{"formula": "a-HfO2 (6.7 OH/nm²)", "case": "reaction O-[C5H13O2Si]* + Hf(OtBu)4 → O-Hf(OtBu)3* + [C5H13O2Si]OtBu* (Hf(OtBu)4 = tetrakis(tert-butoxo)hafnium) at a full inhibitor layer of trimethoxy(propyl)silane (bound by Si(nPr)(OMe)3 + H* → SiC5H13O2* + CH4O; 2.5 per nm²), A = 1.19 nm², P = 10 Pa", "xc": "transition-state theory on ωB97M-V//r2SCAN+rVV10", "remark": "not checked against measurements; a higher saddle may lie on the way; an unconfirmed saddle; crowded by its periodic images; one patch of a glass that a learned potential made; with estimated vibrations", "Arrhenius activation energy referenced to the adsorbed state at 250 °C [eV]": 2.71, "log10 of the surface reaction rate constant relative to the adsorbed state, k in s⁻¹, T = 250 °C": -17.4, "log10(forward TOF / s⁻¹) at 250 °C, without the back reaction": -25.2}
{"formula": "zinc-blende GeSi", "sg": "F-43m", "case": "Au on Si's site", "xc": "G0W0@r2SCAN + r2SCAN relaxation energies", "remark": "spin-orbit coupling matters here, and is left out; less sure for a partly filled d or f shell; not converged with the cell's size; not checked against measurements", "acceptor ionization energy (-/0) [eV]": 0.72}
{"formula": "boron-doped 4H-SiC (P6_3mc) containing 1.3×10²¹ cm⁻³ of substitutional B_Si (2.78% of that sublattice)", "case": "periodic array of neutral dopants, site beside 4 C (hexagonal), at the undoped r2SCAN lattice, a competing form, moved to the site beside 4 C (quasi-cubic), site symmetry 3m", "xc": "r²SCAN", "remark": "not checked against measurements", "total-energy difference from the preferred dopant configuration with site point group 3m [eV]": 0.03, "mean nearest-neighbour distance of boron [Å]": 1.768, "shortest nearest-neighbour bond length at the boron atom [Å]": 1.737, "longest bond distance from B to its first coordination shell [Å]": 1.778, "B off-center displacement [Å]": 0.03}
{"formula": "the reactant complex of the gas-phase abstraction RhCl(CO)2 + H → Rh(CO)2 + HCl", "case": "doublet", "xc": "ωB97M-V//ωB97X-D3(BJ)", "remark": "not checked against measurements", "relative enthalpy ΔH at 298 K (isolated reactants taken as zero) [kJ/mol]": -179.8}
{"formula": "homogeneous gas-phase protolytic reaction between AlCl3 and H2O2 producing Al(OOH)Cl2 and HCl", "xc": "collision-limit rate theory on ωB97M-V//ωB97X-D3(BJ)", "remark": "this method missed its lab check on rates; no saddle was found, and the real rate may be far lower; a second search found a slower path, over a saddle", "upper bound on log10 k_HPL at 100 °C (k in cm³/molecule/s)": -10.3, "upper bound on log10 k_HPL at 200 °C (k in cm³/molecule/s)": -10.2, "upper bound on log10 k_HPL at 300 °C (k in cm³/molecule/s)": -10.1, "upper bound on log10 k_HPL at 400 °C (k in cm³/molecule/s)": -10.0}
{"formula": "In2O3 in the amorphous state", "case": "O atom (bonded to 3 In; 1.81 Å from the defect) at interstitial H (charge -1; as a hydroxyl; nearest metals In at 2.6 Å, In at 2.7 Å, In at 3.0 Å, In at 3.2 Å and In at 3.2 Å)", "xc": "LAK on r2SCAN geometries", "remark": "such values missed their lab check; a learned potential made the glass; it may ionize in a larger cell; metals trap two of the electrons, and in HSE06 such forms are almost never as stable as charge +1; includes a lasting rearrangement of the glass; the sign means little, as η is near 1", "electric quadrupole coupling constant C_Q of the O-17 nucleus [MHz]": -2.32}
{"formula": "clean W(110)", "case": "reaction Mo(cht)(CO)3 → C10H7MoO3* + H* (by C-H scission; Mo(cht)(CO)3 = tricarbonyl(cycloheptatriene)molybdenum) at a full inhibitor layer of (dimethylamino)trimethylsilane (bound by SiMe3(NMe2) → SiC5H14N* + ½ H2; 2.0 per nm²), less one molecule per cell,, A = 1.48 nm², P = 10 Pa", "xc": "transition-state theory on rev-vdW-DF2//r2SCAN+rVV10", "remark": "not checked against measurements; an unconfirmed saddle; other bonds change too; with estimated vibrations", "Arrhenius activation energy referenced to the adsorbed state at 250 °C [eV]": 0.70, "log10 of the surface reaction rate constant relative to the adsorbed state, k in s⁻¹, T = 250 °C": 6.3, "log10 kr (reverse reaction, kr in s⁻¹) at 250 °C": 4.7, "log10 of the reaction probability per impingement at T = 250 °C": 0.0}
{"formula": "clean Ru(0001) surface versus an a-SiO2 surface with 4.1 OH groups per nm²", "case": "initial uptake of pentakis(dimethylamido)tantalum after the inhibitor (dimethylamino)trimethylsilane (100 Pa; a full layer wherever it stays), p_precursor = 10 Pa", "xc": "transition-state theory on rev-vdW-DF2//r2SCAN+rVV10 (no better than guessing on published processes)", "remark": "this method missed its lab check on sticking probabilities; first steps on ideal surfaces, not a film's selectivity; one patch of a glass that a learned potential made; the slab has a lower form; this approach missed its lab check on selectivity; uptake on Ru(0001) may be too high; uptake on SiO2 may be too high", "log10 of the uptake rate ratio of Ru(0001) to SiO2 at 150 °C": 31.0, "log10 of the uptake rate ratio of Ru(0001) to SiO2 at 250 °C": 24.7}